| Crystal | System | Functional | Result |
|---|---|---|---|
| pre-reaction complex of the gas-phase protolysis Ga(C$_2$H$_5$)(CH$_3$O)$_2$ + CH$_3$OH → Ga(CH$_3$O)$_3$ + C$_2$H$_6$ | singlet | ωB97X-D3(BJ) | ΔS with respect to the free reactants at 298 K and 1 bar -161.8 J/(mol K); sum of Hirshfeld charges on the atoms of the first reactant -0.20 e |
| product complex of the gas-phase protolysis Rh(EtCp)(CO)2 + CH3OH → Rh(CH3O)(CO)2 + EtCpH | singlet; EtCpH: 1-ethylcyclopentadiene | ωB97X-D3(BJ) | ΔS with respect to the free reactants at 298 K and 1 bar -160.9 J/(mol K); sum of Hirshfeld charges on the atoms of the first reactant 0.28 e |
| reactant complex of the gas-phase protolysis Ta(N(CH3)2)5 + CH3CH(CH3)OH → Ta(CH3CH(CH3)O)(N(CH3)2)4 + HN(CH3)2 | singlet | ωB97X-D3(BJ) | ΔS with respect to the free reactants at 298 K and 1 bar -203.3 J/(mol K); sum of Hirshfeld charges on the atoms of the first reactant -0.18 e |
| reactant complex of the gas-phase ligand exchange WH2Cp2 + AlI3 → WHCp2I + AlHI2 | singlet | ωB97X-D3(BJ) | ΔS with respect to the free reactants at 298 K and 1 bar -184.9 J/(mol K); length of the extra tungsten-aluminum bond connecting the two reaction partners 2.72 angstrom; Mayer bond index of the additional W–Al bond joining the two reactants 0.60; length of the extra hydrogen-aluminum bond connecting the two reaction partners 2.04 angstrom; Mayer bond index of the additional H–Al bond joining the two reactants 0.17; sum of Hirshfeld charges on the atoms of the first reactant 0.52 e |